Task: estimate the HSE06 result for cubic RbBH<sub>4</sub> (rubidium borohydride) (Fm-3m, #225).
Answer: theoretical smallest direct band-gap energy E<sub>g</sub>,dir 6.78 eV